Calculations on Ir on the Ti site (Ir(Ti)) in rutile TiO2 (net spin 0 μB at charge -1 and 1 μB at charge -2) with DD-r2SCAN (remark: depends on the cell's size; the host also self-traps holes; such values missed their lab check) yield a vertical emission energy for radiative hole capture at charge state -2 of 2.32 eV. Calculations on a vacancy–Mg defect pair (V(O)–Mg(Hf)) in baddeleyite-type HfO2 (on the O site with 3 Hf neighbours at a mean 2.08 Å, net spin 0 μB at charge 0 and 1 μB at charge -1, in a metastable form at charge 0) with DD-r2SCAN (remark: the host also self-traps holes; such values missed their lab check) yield a vertical emission energy for radiative hole capture at charge state -1 of 3.56 eV and a vertical photoionization energy for hole emission from charge state 0 of 6.03 eV. Calculations on a Zn–Mg defect pair (Zn(Ga)–Mg(Ga)) in alpha-GaN (net spin 1 μB at charge -1 and 0 μB at charge -2) with DD-r2SCAN (remark: the pair isn't bound at some charges; such values missed their lab check) yield an Eem^vert (e⁻ capture, initial q = -1) of 1.81 eV, a vertical absorption energy for exciting an electron from the defect at charge -2 to the conduction band of 2.85 eV, a vertical emission energy for radiative hole capture at charge state -2 of 0.84 eV and a vertical photoionization energy for hole emission from charge state -1 of 1.88 eV. With hybrid DFT (HSE06), we obtain for a vacancy–Si defect pair (V(Al)–Si(Al)) in wurtzite AlN (space group P63mc, No. 186) (net spin 2 μB at charge +2 and 3 μB at charge +1, in a metastable form at charge +2) (remark: may be a broken-symmetry spin state; the spin is unsure; the pair isn't bound at some charges; such energies were too low in their lab check) an Eem^vert (e⁻ capture, initial q = +2) of 4.74 eV and a vertical photoionization energy for hole emission from charge state +2 of 0.85 eV.